Calculated properties

* Re-Os-Ir compound Re2OsIr [Pmm2]: DFT (r2SCAN) bulk modulus 408 GPa
* ZnGeN2 [Pmc21]: DFT (r2SCAN) density 6.09 g/cm³, energy above competing phases 27 meV/atom, cohesive energy 4.04 eV/atom
* Ho-Ni-Ga compound Ho4NiGa12 [Im-3m]: DFT (r2SCAN) product of λ and the phonons' mean square energy in r2SCAN 65 meV², logarithmic mean energy of the phonons that couple in r2SCAN 13.6 meV
* Zn2Sb3As [P41]: DFT (r2SCAN) density 5.42 g/cm³, energy above competing phases 20 meV/atom, cohesive energy 2.35 eV/atom